Simulation summary

Crystal; Symmetry; Case; Functional; Remark; Result
Bi₂CaO₆Zr; R3; tin incorporated on the bismuth sublattice (site 2 of 2), 1 in 8; DFT-HSE06; -; "calculated widest gap near the Fermi level 1.786 eV; calculated gap between filled and empty levels 1.413 eV; net spin moment of the cell 1 μB; largest spin moment on one atom 0.195 μB"
low quartz (O₂Si); -; tin incorporated on the silicon sublattice, 1 in 9; revTPSS; doubtful: it includes the strain energy of another functional's geometry; substitution energy 4.59 eV
MoN₄Ta₃; P2/m; arsenic incorporated on the nitrogen sublattice (next to 1 Mo and 5 Ta), 1 in 16; r²SCAN+SOC; doubtful: it includes the strain energy of another functional's geometry; substitution energy 4.53 eV
SrCaN4; C2; Lu substituting for Sr, 1 in 4; r²SCAN-L; -; density of states within about 0.4 eV of the Fermi level 0.444 states/eV per atom